formula	case	functional	remark	result
monoclinic HfO2	silicon–magnesium defect pair (Si_{Hf}–Mg_{Hf}), charge -1, spin 1/2, about C1 symmetry, nucleus: Hf with 7 O at 2.03 to 2.33 Å, 3.51 Å from the atom with the most spin	r2SCAN on HSE06 geometries	this charge is never the stable one; the isotropic part lacks core polarization	isotropic ¹⁷⁷Hf hyperfine coupling a -11.1 MHz; axial ¹⁷⁷Hf hyperfine coupling b (A∥ = a + 2b) 0.65 MHz
(101) facet of anatase TiO2, fluorinated with 10.3 F per nm²	reaction TiH* + F* + H2(g) → TiH2* + HF(g) at a top Ti atom (originally bonded to 4 O and 2 F), simulation cell with a 1.16 nm² cross-section parallel to the surface	rev-vdW-DF2//r2SCAN+rVV10	not checked against measurements; a state may be metastable	reaction energy of the ligand's uptake 1.64 eV
amorphous Ga-Zn-O with Ga:Zn = 1:1	Zn atom (bonded to 4 O at 1.94 to 1.99 Å), pristine structure from quench run 7	LAK on r2SCAN geometries	such values missed their lab check; a learned potential made the glass; the sign means little, as η is near 1	quadrupole coupling C_Q of ⁶⁷Zn -6.5 MHz
S2W	lattice S atom given an initial recoil energy, polytype 2H, knock-on atom with 3 bonds to W, 150-atom box at 0 K, r2SCAN+rVV10 cell parameters, knock-on direction roughly 3° from [10-10] and 65° away from heading toward a bonded neighbor, W atom 3.7 Å ahead lying 1.4 Å off the launch axis, initial kinetic energy 24.8 eV, one simulation	r2SCAN molecular dynamics	may be off, as a trajectory didn't conserve energy well	potential energy over the perfect crystal's (at 39.51 fs) 13.30 eV; potential energy over the perfect crystal's (at 59.72 fs) 17.10 eV; potential energy over the perfect crystal's (at 88.88 fs) 19.56 eV; potential energy over the perfect crystal's (at 132.43 fs) 16.42 eV; potential energy over the perfect crystal's (at 197.79 fs) 17.12 eV; potential energy over the perfect crystal's (at 295.59 fs) 13.88 eV
reaction Cu(hfac)(cod)* → Cu(cyclo[CH2CH2CHCHCH2CHCHCH])(hfac)* + H* on Al-terminated θ-CuAl2(001) precovered with 3.8 C2H5 per nm²	1.83 nm² cell, cod: 1,5-cyclooctadiene, hfac: hexafluoroacetylacetonate	RPBE//rev-vdW-DF2	the layer rearranges into a higher form than its reference, and a lower one may exist; an adsorbed state may be short-lived; it may split as it lands; the surface itself rearranges; the reactant is unbound in this method, so this means little	activation barrier from the adsorbed reactant 1.43 eV
non-crystalline In–Ga–Zn oxide with [In]:[Ga]:[Zn] = 3:1:2	In atom (bonded to 5 O; to 6 O without the defect; 2.56 Å from the defect) at an O vacancy (charge +2; the missing O was bonded to 2 In and 1 Zn; nearest metals Zn at 2.2 Å, In at 2.6 Å, In at 2.6 Å, Zn at 2.9 Å and In at 3.1 Å)	DFT-r2SCAN	not checked against measurements; a learned potential made the glass; without the cell's charged background, about 0.2 eV higher per unit of positive charge; with the core hole its sign may differ	initial-state In 1s binding-energy shift (relative to its element's mean in the defect-free film) 0.00 eV; initial-state In 1s binding-energy shift (relative to the same atom without the defect) 0.48 eV
non-crystalline In–Ga–Zn oxide with [In]:[Ga]:[Zn] = 4:2:3	In atom (bonded to 5 O; 3.19 Å from the defect) at an O vacancy holding one H (charge -1; as H on metal; the missing O was bonded to 1 In, 1 Ga and 2 Zn; nearest metals Ga at 1.7 Å, Zn at 1.9 Å, Zn at 1.9 Å, In at 2.6 Å and Ga at 3.2 Å)	DFT-r2SCAN	such values missed their lab check, which had only other elements; a learned potential made the glass; metals trap two of the electrons, and in HSE06 such forms are almost never as stable as charge +1	quadrupole coupling C_Q of ¹¹⁵In 255 MHz; field-gradient asymmetry η 0.70
amorphous Ga2O3	Ga atom (bonded to 4 O; to 5 O without the defect; 2.03 Å from the defect) at an O vacancy (charge +2; the missing O was bonded to 3 Ga; nearest metals Ga at 1.9 Å, Ga at 1.9 Å, Ga at 2.0 Å, Ga at 3.1 Å and Ga at 3.2 Å)	DFT-r2SCAN	such values missed their lab check; a learned potential made the glass	quadrupole coupling C_Q of ⁷¹Ga 16.8 MHz; field-gradient asymmetry η 0.55
a-SiO2 surface, OH coverage 4.1 nm⁻²	etch step (*O)3Si(OH) + HF(g) + NH3(g) → (*O)3SiF + H2O(g) + NH3(g) (HF replacing OH, with NH3 as the proton's relay), initial d(Si–O) = 1.59, 1.61, 1.64, 1.65 Å at one Si site, 1.45 nm² supercell	ωB97M-V//r2SCAN+rVV10	not checked against measurements; a proton is already shared or passed in the adsorbed state; one patch of a glass that a learned potential made; one site of one small amorphous model; the surface is metastable, as it has a lower form	co-adsorption energy of both molecules before reaction (negative if bound) -1.61 eV
gaseous SnCl2(thf)	name: dichloro(tetrahydrofuran)tin	binary-encounter-Bethe (BEB) theory on G0W0 levels//ωB97X-D3(BJ)	not checked against measurements	electron energy at the peak of the ionization cross section 69 eV
Ir(111) surface with a quarter monolayer of fcc-hollow O ((2×2) ordered) after taking up 23.6 F per nm²	simulation cell with a 1.02 nm² cross-section parallel to the surface	r2SCAN+rVV10	a rebuilt layer, which a real surface needn't reach	mean Bader charge before the modification (surface Ir bonded to 1 F of the added atoms) 0.09 e; mean Bader charge after the modification (surface Ir bonded to 1 F of the added atoms) 0.34 e; mean length of the intact back bonds to Ir before the modification (surface Ir bonded to 1 F of the added atoms) 2.702 Å; mean length of the intact back bonds to Ir after the modification (surface Ir bonded to 1 F of the added atoms) 2.694 Å
amorphous In-Zn-O with In:Zn = 1:2	In atom (bonded to 4 O and 1 H; to 5 O without the defect; 2.03 Å from the defect) at an O vacancy holding two H (charge +2; as one H on metal and a hydroxyl; the missing O was bonded to 2 In and 1 Zn; nearest metals Zn at 1.9 Å, In at 2.0 Å, In at 2.0 Å, In at 3.2 Å and Zn at 3.9 Å)	DFT-r2SCAN	such values missed their lab check, which had only other elements; a learned potential made the glass	quadrupole coupling C_Q of ¹¹⁵In -159 MHz; field-gradient asymmetry η 0.66
amorphous Ga-Zn-O with Ga:Zn = 2:1	Zn atom (bonded to 3 O; to 4 O without the defect; 3.69 Å from the defect) at an O vacancy holding one H (charge -1; as H on metal; the missing O was bonded to 2 Ga and 1 Zn; nearest metals Zn at 1.8 Å, Ga at 1.8 Å, Ga at 2.4 Å, Ga at 3.0 Å and Ga at 3.2 Å)	LAK on r2SCAN geometries	such values missed their lab check; a learned potential made the glass; it may ionize in a larger cell; metals trap two of the electrons	quadrupole coupling C_Q of ⁶⁷Zn 37.1 MHz
amorphous In-Zn-O with In:Zn = 1:3	O atom (bonded to 4 Zn; 3.51 Å from the defect) at an O vacancy holding one H (charge -1; as H on metal; the missing O was bonded to 1 In and 3 Zn; nearest metals In at 1.5 Å, Zn at 1.8 Å, Zn at 1.9 Å, Zn at 2.2 Å and In at 3.3 Å)	DFT-r2SCAN	such values missed their lab check; a learned potential made the glass; it may ionize in a larger cell; metals trap two of the electrons, and in HSE06 such forms are almost never as stable as charge +1	quadrupole coupling C_Q of ¹⁷O 1.21 MHz; field-gradient asymmetry η 0.46
(2×1) Si0.5Ge0.5(100) with one hydrogen atom chemisorbed on each atom of the surface dimers	etch step (*Ge)SiH3 + *Ge-H → *Ge + *Ge + SiH4(g) (SiH4 leaving, with a neighbour's H; once the site has reacted with 2 H2), initial d(Si-H) = 1.48, 1.48, 1.49 Å and d(Si-Ge) = 2.39 Å at the reacting Si, 2.39 Å bond broken, cell area 1.22 nm²	RPBE//r2SCAN+rVV10	r2SCAN+rVV10 missed its lab check on barriers; one random arrangement of the alloy	activation barrier 1.17 eV
gas-phase dissociation CoEt(CO)4 → Co(CO)4 + C2H5	-	B2GP-PLYP-D3(BJ)//ωB97X-D3(BJ)	not checked against measurements; the double hybrid and the other functionals disagree; spin-contaminated	bond dissociation energy at 0 K 2.88 eV